First-principles data

Compound & Space group & Method & Remark & CBM effective mass [mₑ] \\
\hline
Sr2CaSnSe4 & P2/m & WC & doubtful & 0.41 \\
In2 N7 Sc4 Y1 & R3m, rhombohedral & r²SCAN & - & 0.52 \\
Mg3Zn5S7Se & P3m1 & PBEsol & - & 0.19 \\
As2 Be1 Cs2 K2 & R$\bar{3}$m, rhombohedral & TM & - & 0.29 \\
Be1 K1 Li1 Te2 & P3m1, trigonal & LAK & - & 0.22 \\
HfSnGe2O8 & Imm2 & PBEsol & - & 0.26 \\
La2Zr2O5Te2 & I4/mmm & PBEsol & - & 0.73 \\
Ge1 Mg1 S3 & R$\bar{3}$, rhombohedral & LDA & - & 0.45 \\
Ba10SbP7 & C2 & r²SCAN & - & 1.18 \\
K3SH & Pm-3m & WC & - & 0.48 \\
Ir1 Mg1 Nb1 Zn1 & F$\bar{4}$3m, cubic & HSE06 & - & 0.42 \\
As1 B6 P2 Sb3 & P3m1, trigonal & r²SCAN+D3(BJ) & - & 0.39 \\